Simulation summary

1. monoclinic ScZr2 (space group C2/m): r2SCAN meta-GGA average volume per atom 23.7 Å³/atom
2. hexagonal PaIrAl (space group P-62m): r2SCAN meta-GGA average volume per atom 19.2 Å³/atom
3. tetragonal Rb2PoCl4 (space group I4/mmm): r2SCAN+rVV10 average volume per atom 33.4 Å³/atom
4. monoclinic Li3PuTi2Se6 (space group C2/m): r2SCAN meta-GGA average volume per atom 20.8 Å³/atom